First-principles data

compound	space group	system	theory	magnetic moment [μB/atom]
Li2Fe3TeO8	P63mc	+4.5% biaxial strain in the (0001) plane	PBE+D2	1.00